Computed values

Q: What does r2SCAN give for V at the Ru(0001)/TiN(111) coincidence interface with Ti-terminated TiN (one solute per 1.01 nm² of interface, lattice-matched at 16:13 surface cells with a 13.9° twist, mismatch strain of 0.3% and 0.3% taken up by TiN) (remark: not checked against measurements; an idealized interface, with no sites tried inside the TiN; the conductor would break within itself first)?
A: The E_seg,FS (solute, bulk Ru substitutional site to TiN fracture surface, negative if bound) is 1.39 eV.